compound	symmetry	system	method	remark	result	experiment
Cu2ZrTe3	C2/m, #12	at 2 GPa	HSEsol	doubtful	theoretical minimum vertical band gap 0.505 eV	-
SnO	Pmn21	-	DD-RSH-CAM	-	theoretical minimum vertical band gap 3.038 eV	SnO (P4/nmm): smallest direct gap 2.27 eV
Mg3HgTe4	P-43m, #215	+3% uniaxial strain along [001], other dimensions held	DD-RSH-CAM	-	theoretical minimum vertical band gap 2.197 eV	-
Na4AuIBrCl	P2/m, #10	+1.6% uniaxial strain along [001]	HSE	-	theoretical minimum vertical band gap 2.849 eV	-
HgPbS2	P-4m2	at 1 GPa	r²SCAN	-	theoretical minimum vertical band gap 1.233 eV	-
SnO2	Pbca	+1% biaxial strain in the (001) plane	HSE	-	theoretical minimum vertical band gap 2.431 eV; energy difference ΔE with respect to the unstrained lattice 0.780 meV atom⁻¹; avg. in-plane stress (+ = tension) 0.558 GPa	unstrained SnO2 (P42/mnm): band gap 3.62 eV (300 K)
SrNiF6	R-3m, #166	-4.5% biaxial strain in the (11-20) plane	mTASK	-	theoretical minimum vertical band gap 2.549 eV	-
Au2ZnSiS2Se2	C2, #5	-	HSE	-	theoretical minimum vertical band gap 1.686 eV	-